Simulation summary

ZrPdPtTl in F-43m, #216 by SevenNet-0 (machine-learned potential) => second-order elastic constant C11 133.4 GPa, second-order elastic constant C12 146.7 GPa, second-order elastic constant C44 42.47 GPa
Zr2MnIn in P4/mmm, #123 by r²SCAN => shear sound speed (polycrystalline) 2.472 km/s, Debye temperature Θ_D from the average sound velocity 308.8 K
Zr2PbP in P63/mmc, #194, -0.5% isotropic strain within the (10-10) plane by r²SCAN => energy relative to the unstrained structure 0.236 meV/atom, half-trace of the in-plane stress tensor (compression negative) -0.418 GPa
Ba3Y2MoO9 in P-3m1 by r2SCAN-L (remark: doubtful) => electron effective mass m* 1.04 mₑ